Compound & System & Method & Remark & Standard deviation of per-atom Si 2p shifts in the initial-state approximation [eV] \\
\hline
HfO2/SiO2 on strained Si0.5Ge0.5(001) lattice-matched in plane to Si & mean line of the regular Si atoms inside the amorphous SiO2 on the channel's upper face in a stack & PBEsol on HSE06 geometries & one small model of the interface; the alloy is an ordered stand-in; the frozen core made Si's shifts 12% too large in test molecules & 0.22 \\